Computed values

Crystal & Space group & Case & Functional & Remark & Result \\
\hline
cleavage of SiH(NH$_2$)$_2$-H at its Si-H bond by the HF$_2$⁻ anion in water, a cluster model of hydrogen-rich nitride or polysilazane & - & 3 further explicit waters, etchant at 1 mol/L, associative path & LC-ωPBE-D3(BJ)/SMD//B3LYP-D4 & this method missed its lab check & Gibbs energy of the third intermediate relative to the separated reactants (with the bond broken and a new group on the center, 25 °C) 17.8 kJ/mol; Gibbs energy of the fourth transition state relative to the separated reactants (H transfer, 25 °C) 21.3 kJ/mol; Gibbs energy of the product complex relative to the separated reactants (25 °C) -103.5 kJ/mol \\
an O vacancy near the interface of amorphous La2O3 on amorphous HfO2 & - & 3.5 Å into the amorphous La2O3 from interface 1, at a site bonded to 4 La & DFT-HSE06 & one site in one model; this method missed its lab check & isotropic La-139 hyperfine coupling of the atom with the most spin (charge state +1) 557.4 MHz \\
reaction Ni(dmap)2* → Ni(CH3N(CH3)CHCH(CH3)O)(dmap)* + H* on Ni/Si-terminated NiSi(111) precovered with 2.6 H per nm² & - & 1.54 nm² cell, dmap: 1-dimethylamino-2-propoxide & rev-vdW-DF2 & this method missed its lab check on clean surfaces' barriers; the clean surface was searched harder than the layer; further bonds break past the saddle & energy of the transition state less that on the clean surface, both relative to the gas 0.70 eV \\
c-In$_2$O$_3$ & - & pair made of the In vacancy and a N substitutional on O (VIn–NO), on the In site with 6 O neighbours at a mean 2.19 Å, net spin 0 μB at charge +2 and 1 μB at charge +1 & DFT-HSE06 & it has rearranged away from the named sites; one charge is never the lowest (negative U); the host also self-traps holes; such energies were too low in their lab check & vertical emission energy if radiative (hole capture at charge +1) 0.89 eV \\
bare Ni(111) surface & - & ordered monolayer of the carboxylic acid C12H24O3 (R-COOH → RCOO* + ½ H2, R = 11-hydroxyundecyl), 3.85 molecules per nm², 1 per cell & BEEF-vdW on rev-vdW-DF2 geometries & not checked against measurements; uncertain by about 0.2 μB & change in the ferromagnetic slab's spin moment on coating 0.1 μB per molecule \\
β-Si$_3$N$_4$ & P6$_3$/m, no. 176 & Au substitutional on Si (AuSi), charge -3 & DFT-r2SCAN & - & Bader charge of Si (one atom 2.8 Å from the defect's centre) 3.07 e; Bader charge of N (mean over 2 atoms 3.0 Å from the defect's centre) -2.31 e; Bader charge of Si (one atom 3.1 Å from the defect's centre) 3.08 e; Bader charge of Si (one atom 3.2 Å from the defect's centre) 3.09 e; Bader charge of Si (one atom 3.3 Å from the defect's centre) 3.08 e; Bader charge of N (one atom 3.4 Å from the defect's centre) -2.31 e \\
wurtzite ZnO & P6$_3$mc, no. 186 & Pb substitutional on Zn (PbZn), in its lowest form at each charge & DD-r²SCAN & not checked against measurements & transition level above valence band (+2/+1) 1.44 eV; pressure coefficient of the transition level's height above the valence band (+2/+1) -7 meV/GPa; pressure coefficient of the transition level's depth below the conduction band (+2/+1) 22 meV/GPa \\
gaseous pentacarbonyliron (Fe(CO)5) & - & O atom (bonded to C; the lower in binding energy of 2 such; one of 3 alike), isolated molecule & all-electron r²SCAN ΔSCF on r²SCAN+rVV10 geometries & - & core-level O 1s binding-energy shift (relative to O bonded to 2 H in gaseous H2O) -0.03 eV \\
Br/CoSi$_2$(111) (Si-Co-Si trilayer termination) at 8.2 Br nm⁻², from the clean surface & - & 1.10 nm² cell & r²SCAN+rVV10 & - & work function 5.58 eV; change in work function from the unmodified surface 0.24 eV \\
wurtzite AlN & - & P substitutional on Al (PAl), net spin 0 μB at charge +2 and 1 μB at charge +1 & DFT-r2SCAN & one charge is never the lowest (negative U); this method missed its lab check & transition level above valence band (+2/+1) 4.05 eV; transition level below conduction band (+2/+1) 0.85 eV \\
zinc-blende SiGe & F-43m & interstitial Mn, an ordered alloy, charge +2, spin 5/2, about Td symmetry, nucleus: Mn with 4 Si at 2.51 to 2.52 Å and 6 Ge at 2.83 Å, part of the defect and with the most spin & DFT-HSE06 & transition-metal guests' couplings missed their lab check; the orbital term is left out, and may be large & isotropic ⁵⁵Mn hyperfine coupling a -92.3 MHz; axial ⁵⁵Mn hyperfine coupling b (A∥ = a + 2b) 0.00 MHz \\
Ni(CH$_2$CHCH$_2$)$_2$* → Ni(CH$_2$CHCH$_2$)(CH$_2$CCH$_2$)* + H* on the Ni-terminated (100) surface of δ-Ni$_2$Si (b < a < c setting) with 2.9 N(CH$_3$)$_2$/nm² preadsorbed & - & 1.05 nm² cell & harmonic transition-state theory on r²SCAN+rVV10//rev-vdW-DF2 & the same calculation in rev-vdW-DF2 missed its lab check on clean surfaces' barriers; the layer rearranges into a higher form than its reference, and a lower one may exist; an adsorbed state may be short-lived; may be too fast, as any rise to the separated fragments isn't counted & log10 of the forward rate constant in s⁻¹ (200 °C) 6.5; log10 of the forward rate constant in s⁻¹ (300 °C) 7.7; log10 of the forward rate constant in s⁻¹ (400 °C) 8.6 \\
α-cristobalite SiO$_2$(101) surface with 4.9 single silanol groups/nm² & - & reaction O-GaMe2* + iPrOH → O-GaMe(OiPr)* + CH4 (co-reactant's ligand exchange; following O-H* + GaMe3 → O-GaMe2* + CH4; the grafted Ga is bonded to one O and one OH of the surface), 1.63 nm² cell & HSE06-D3(BJ)//r²SCAN+rVV10 with a ωB97M-V cluster correction & not checked against measurements & adsorption energy before reaction (negative if bound) -0.98 eV; reaction energy (from the separated reactants to the separated products) -0.98 eV; reaction energy (from the separated reactants to the adsorbed products, before desorption) -0.90 eV; desorption energy of the gaseous product -0.07 eV \\
sinoite (Si$_2$N$_2$O) & - & pair made of a C substitutional on N and a C substitutional on N (CN–CN), in its lowest form at each charge & DD-r²SCAN & not checked against measurements & transition level above valence band (+2/0) 1.23 eV; pressure coefficient of the transition level's height above the valence band (+2/0) 19 meV/GPa; pressure coefficient of the transition level's depth below the conduction band (+2/0) 45 meV/GPa \\
elementary step IrCl(CO)$_3$* → Ir(CO)$_3$* + Cl* on B-covered Ir(111) with 21.3 preadsorbed B atoms per nm² & - & 1.03 nm² cell & harmonic transition-state theory on RPBE//rev-vdW-DF2 & the surface itself rearranges; the layer rearranges into a higher form than its reference, and a lower one may exist; the search may have missed a lower arrangement of the layer; no saddle, as the path falls straight to the products; may be too fast, as any rise to the separated fragments isn't counted & log10 of the reaction probability per collision from the gas (300 °C) -0.7 \\
cubic rocksalt (B1) AlN with magnesium and germanium substituting 4.17% and 4.17% of the cations, respectively & - & stress-free, one quasi-random Al44Mg2Ge2N48 cell & DFT-PBEsol & not checked against measurements & lattice constant a 4.062 Å \\
W at the coincidence interface between Cu(111) and bilayer graphene & - & one solute atom per 0.66 nm², matched at 12:13 surface cells, rotated by 16.1°, graphene strained by -1.5% and -1.5% & rev-vdW-DF2 & the same calculation in r2SCAN missed its lab check; an idealized interface, with no sites tried inside the graphene & Rice-Wang change in the work of separation per solute atom (negative if embrittling) (solute on the graphene fracture surface) 6.03 eV \\
non-crystalline In-Ga oxide of metal composition In:Ga = 2:1 & - & O atom (bonded to 3 In at 2.07 Å), defect-free, quenched sample 6 & DFT-r2SCAN & such values missed their lab check; a learned potential made the glass & quadrupole coupling C_Q of ¹⁷O 5.84 MHz; field-gradient asymmetry η 0.34 \\
gaseous LaCl2(NiPr2) & - & name: dichloro(diisopropylamido)lanthanum & G0W0@ωB97X-D3(BJ)//ωB97X-D3(BJ) & not checked against measurements & binding energy of occupied level 25 (counted from the highest, with levels of like energy grouped) 28.0 eV \\
OH- and H-passivated Si(100)-2×1 (one of each per dimer, OH lining one side of the row and H the other) & - & C atom (in a molecule with no bond to the surface; bonded to 2 H, O and C) of intact adsorbed SiMe3(OEt), coverage 0.85 per nm² & HSE06 ΔSCF on r²SCAN+rVV10 geometries & not checked against measurements; the surface is metastable, as it has a lower form & core-level C 1s binding-energy shift (relative to C bonded to 2 H, O and C in gaseous SiMe3(OEt)) -0.23 eV \\
threefold-coordinated Ga atom with one dangling bond and three As neighbours, near the interface between Al$_2$O$_3$ and In$_{0.5}$Ga$_{0.5}$As(110) & - & 1.2 Å into the In0.5Ga0.5As from interface 1, the upper (110) face of In0.5Ga0.5As against Al2O3, total charge 0, reaction: Ga• + H2 → Ga-H + H & DFT-r2SCAN & one path at one site in one model; not checked against measurements & reaction energy from separated reactants to separated products 1.69 eV \\
baddeleyite-type HfO$_2$ & - & pair made of an Y substitutional on Hf and a Ta substitutional on Hf (YHf–TaHf), in its lowest form at each charge & DD-r²SCAN & not checked against measurements & relaxation volume (charge 0) 3.2 Å³; slope of the formation energy with tensile biaxial strain in the (001) plane (charge 0) -57 meV/%; slope of the formation energy with tensile strain under uniaxial stress along [100] (charge 0) -20 meV/% \\
hydroxylated MgO(111) with 13.1 bridging OH per nm² & - & reaction O-H* + TiCl4 → O-TiCl3* + HCl (first ligand exchange), 0.91 nm² cell & HSE06-D3(BJ)//r²SCAN+rVV10 & not checked against measurements & adsorption energy before reaction (negative if bound) -1.79 eV; reaction energy (from the separated reactants to the separated products) -2.05 eV; reaction energy (from the separated reactants to the adsorbed products, before desorption) -2.55 eV; desorption energy of the gaseous product 0.50 eV \\
hexagonal Ta$_5$N$_6$ & P6$_3$/mcm, no. 193 & Mn substitutional on N (MnN) & optB86b-vdW on r²SCAN geometries & a structure wasn't relaxed in its final electronic state & magnetic moment of Mn 0.32 μB \\